Cu<sub>2</sub>ZnSnS<sub>4</sub> (CZTS) (space group P-42c, tetragonal) by r2SCAN → single-crystal elastic constant C11 102 GPa, single-crystal elastic constant C12 64.0 GPa, single-crystal elastic constant C13 64.5 GPa, single-crystal elastic constant C33 104 GPa, single-crystal elastic constant C44 45.3 GPa, single-crystal elastic constant C66 44.5 GPa